Simulation summary

r2SCAN gives MgGa5O8 [F-43m] a lattice constant a of 8.431 Å.

r2SCAN gives LaPtIn3 [#107] (remark: doubtful: the k-mesh, or the interpolation on it, may be too coarse) a lattice constant a of 4.509 Å and a lattice constant c of 12.21 Å.

r2SCAN gives a magnesium-on-zinc substitution in RbAgZnSe2 [#12] (substitution level 1/6) a lattice constant a of 6.069 Å, a lattice constant b of 14.07 Å, a lattice constant c of 6.590 Å, a mean distance from the doped site to its 4 nearest neighbours of 2.582 Å and a change in volume per atom of 0.441 %.

PBEsol gives Pt2Ni3 [#166] a lattice constant a of 2.650 Å and a lattice constant c of 31.05 Å.

r²SCAN+D3(BJ) gives I substituting for Te (site 2 of 4) in HfTiSe2Te2 [P3m1] (1 in 12) a lattice constant a of 3.765 Å, a lattice constant c of 25.80 Å, a mean distance from the doped site to its 3 nearest neighbours of 2.929 Å and a change in volume per atom of 0.709 %.

r2SCAN gives Ca3Pd4Bi2 [#12] a lattice constant a of 10.24 Å, a lattice constant b of 4.637 Å, a lattice constant c of 9.003 Å, a density of 7.517 g/cm³, a mean distance to the nearest neighbour of 2.796 Å and a β of the conventional cell of 95.06 °.

r2SCAN predicts that PtPd2Te6 [R-3] has a lattice constant a of 7.039 Å, a lattice constant c of 15.94 Å, a density of 8.546 g/cm³, a mean distance to the nearest neighbour of 2.708 Å and a shortest distance between two atoms of 2.705 Å.

r2SCAN gives Pt substituting for Si in reidite (ZrSiO4) [I41/a] (1 in 8) a lattice constant a of 4.791 Å, a lattice constant c of 10.51 Å and a change in volume per atom of 1.865 %.

r2SCAN gives Ta3Mo4Cr [P4/mmm] a lattice constant a of 3.168 Å and a lattice constant c of 12.68 Å.

r2SCAN predicts that a cobalt-on-nickel substitution in Nb3Ni [#223] (substitution level 1/8) has a lattice constant a of 5.068 Å, a mean distance from the doped site to its 12 nearest neighbours of 2.824 Å and a change in volume per atom of -0.088 %.

r2SCAN gives a bismuth-on-antimony substitution in Pd6SiSb2 [#157] (substitution level 1/12) a lattice constant a of 6.989 Å, a lattice constant c of 3.514 Å, a mean distance from the doped site to its 9 nearest neighbours of 2.863 Å and a change in volume per atom of 0.467 %.

r2SCAN gives a chlorine-on-oxygen substitution (site 2 of 2) in 6H-BaFeO3 (substitution level 1/18) a lattice constant a of 5.694 Å, a lattice constant c of 13.88 Å, a mean distance from the doped site to its 2 nearest neighbours of 2.335 Å and a change in volume per atom of 4.425 %.

r²SCAN+rVV10 predicts that Ge substituting for Sn (site 1 of 2) in MoReSn2S8 [P1] (1 in 6) has a lattice constant a of 3.306 Å, a lattice constant b of 6.188 Å, a lattice constant c of 12.33 Å and a change in volume per atom of -0.992 %.

r2SCAN gives SbRh3 [#221] a lattice constant a of 3.929 Å, a density of 11.79 g/cm³, a mean distance to the nearest neighbour of 2.778 Å and a mean distance from Sb to its 12 nearest neighbours of 2.778 Å.

r2SCAN predicts that Al substituting for Cu in stannite Cu2ZnGeSe4 [I-42m] (1 in 10) has a lattice constant a of 5.633 Å, a lattice constant c of 11.23 Å, a mean distance from the doped site to its 4 nearest neighbours of 2.411 Å and a change in volume per atom of 2.375 %.

r2SCAN gives Nb substituting for Ru in RuAl2 [Fddd] (1 in 8) a lattice constant a of 4.755 Å, a lattice constant b of 8.066 Å, a lattice constant c of 8.851 Å, a mean distance from the doped site to its 10 nearest neighbours of 2.719 Å and a change in volume per atom of 2.909 %.

r2SCAN predicts that an indium-on-palladium substitution (site 1 of 2) in D022 TaPd3 [#139] (substitution level 1/27) has a lattice constant a of 3.915 Å, a lattice constant c of 8.005 Å, a mean distance from the doped site to its 12 nearest neighbours of 2.841 Å and a change in volume per atom of 1.047 %.

r2SCAN predicts that Cd2ZnS2Se [P3m1] has a lattice constant a of 4.087 Å and a lattice constant c of 10.19 Å.

r²SCAN+D3(BJ) gives a phosphorus-on-selenium substitution (site 2 of 3) in ordered HfS0.75Se0.75Te0.5 [#8] (substitution level 1/6) a lattice constant a of 26.13 Å, a lattice constant b of 3.717 Å, a lattice constant c of 6.485 Å, a mean distance from the doped site to its 3 nearest neighbours of 2.507 Å and a change in volume per atom of -0.871 %.

r2SCAN predicts that a silver-on-gallium substitution in FeCo2Ga [#225] (substitution level 1/8) has a lattice constant a of 5.704 Å, a mean distance from the doped site to its 8 nearest neighbours of 2.510 Å and a change in volume per atom of 1.714 %.

r2SCAN gives La2AgSi3 [#187] a lattice constant a of 4.258 Å, a lattice constant c of 8.710 Å, a density of 5.705 g/cm³, a mean distance to the nearest neighbour of 2.726 Å and a shortest distance between two atoms of 2.459 Å.

r2SCAN gives a bismuth-on-magnesium substitution in ordered Cs0.5Rb0.5MgSb [#99] (substitution level 1/16) a lattice constant a of 4.973 Å, a lattice constant c of 8.780 Å, a mean distance from the doped site to its 4 nearest neighbours of 3.130 Å and a change in volume per atom of 1.569 %.

r2SCAN gives Fe3Sn2Ge [#191] (remark: not the ground state) a lattice constant a of 5.117 Å and a lattice constant c of 4.576 Å.

r2SCAN gives Sn substituting for Ga in AuAg4Ga [Amm2] (1 in 6) a lattice constant a of 4.723 Å, a lattice constant b of 2.927 Å, a lattice constant c of 15.03 Å, a mean distance from the doped site to its 12 nearest neighbours of 2.948 Å and a change in volume per atom of 1.274 %.